Simulation summary

## Cu2MoO4 (copper molybdenum oxide) in Fddd, interstitial H, in the growth that favours it most
r2SCAN with HSE06 band edges results
formation energy with Fermi level at valence band top (charge +1): 0.45 eV
formation energy with Fermi level at valence band top (charge 0): 1.52 eV
formation energy with Fermi level at valence band top (charge -1): 2.66 eV

## TiSn7O16 in Immm, Ti on Sn's site, site 4i at 0 0 0.25, in the growth that favours it most
r2SCAN with HSE06 band edges results
formation energy with Fermi level at valence band top (charge 0): 0.20 eV
formation energy with Fermi level at valence band top (charge -1): 3.94 eV

## H-LaBO3 in P21/m, F on O's site, site 4f at 0.34 0.02 0.67, in the growth that favours it most
r2SCAN with HSE06 band edges results
formation energy with Fermi level at valence band top (charge +1): -2.59 eV
formation energy with Fermi level at valence band top (charge 0): 2.30 eV
formation energy with Fermi level at valence band top (charge -1): 6.66 eV

## Sr3Sc2O6 (strontium scandium oxide) in I4/mmm, Sr interstitial, in the growth that favours it most
r2SCAN with HSE06 band edges results
remark: further charges may be stable
formation energy with Fermi level at valence band top (charge +2): -4.36 eV